Calculated properties

HSE06+D3(BJ)-ATM gives Ba3In2O5F2 (I4/mmm, #139) a calculated band gap of 3.32 eV.
DFT (LDA) predicts that CdHgCl4 (P-4m2, #115) has a calculated band gap of 1.64 eV.
DFT-PBEsol predicts that TiO2 (P3221, #154) has a direction-averaged optical dielectric constant of 3.663, a polarization-averaged long-wavelength refractive index of 1.914 and a signed birefringence (n_ε − n_ω) of 0.036. Measurements on TiO2 (phase not stated) find a refractive index of 2.5 (powder). Measurements on TiO2 (rutile, P42/mnm) find an electronic permittivity of 7 and a size of the birefringence of 0.287 (visible).
DFT-PBEsol gives a sheet of TaWS4 (+0.75% uniaxial strain in its plane, at right angles to a shortest lattice vector) a work function Φ of 5.88 eV.
MACE-MPA-0 (machine-learned potential) predicts that RuNiAl2 (Fm-3m, #225) has a B_0 of 197 GPa.
DFT (LDA) predicts that CsSrBr3 (Pnma, #62) has a mean atomic volume of 36.5 Å3/atom.
DFT-PBE predicts that Cd6SSe5 (P3m1, #156) has a calculated lowest direct bandgap of 0.555 eV.
LAK predicts that PtOTe (P3m1, #156) has an electronic density of states near the Fermi level (within about 0.2 eV) of 0.063 states/eV per atom.
MACE-MPA-0 (machine-learned potential) predicts that Ca3NSb (Pm-3m, #221) has a longitudinal acoustic velocity (polycrystalline average) of 5.668 km s⁻¹, an aggregate shear-wave velocity V_S of 3.466 km s⁻¹ and a θ_D from elastic constants of 400.2 K.
PET-OMat-S (machine-learned potential) gives YScAl2N4 (P2/m, #10) a mean atomic volume of 10.8 Å3/atom.
PW91 gives Mo4FeCoB4 (P4/m, #83) (+2% biaxial strain in the (110) plane, other dimensions held) an electronic density of states near the Fermi level (within about 0.2 eV) of 0.577 states/eV per atom, a spin polarization around the Fermi energy of -15.06 % and a largest single-site spin moment (m_max) of 1.932 μ_B.
PET-OMat-S (machine-learned potential) gives Ba3NAs (Pm-3m) a mean atomic volume of 33.0 Å3/atom.